Calculations on Ga (Cmce) with LDA yield a density of states within about 0.2 eV of the Fermi level of 0.228 states/eV per atom.
Calculations on Pt3PdGeSi3 (Pm) with SevenNet-l3i5 (machine-learned potential) yield a volume of 15.7 Å³ per atom.
Calculations on InGaPAs (R3m) with B3LYP yield a calculated smallest direct gap of 1.075 eV.
With PBE, we obtain for ordered CsI0.5Br0.5 (Fm-3m) (+0.8% (001) biaxial strain) an energy relative to the unstrained cell of 0.492 meV/atom and a mean in-plane stress, positive in tension of 0.204 GPa.